MACE-MPA-0 (machine-learned potential) gives MgCd7C4 in P-43m (remark: doubtful: the cell and its end members may not have kept one structure) an E_mix (ref. Mg₂C and Cd₂C, both Fm-3m) of -4.083 meV/atom. HISS gives Mg5Cd3C4 in P-43m (remark: doubtful: the cell and its end members may not have kept one structure) an E_mix (ref. Mg₂C and Cd₂C, both Fm-3m) of -32.82 meV/atom. r²SCAN predicts that ordered Mg₀.₇₅Cd₁.₂₅C in P-43m, No. 215 (remark: doubtful: the cell and its end members may not have kept one structure) has an E_mix (ref. Mg₂C and Cd₂C, both Fm-3m) of -16.49 meV/atom.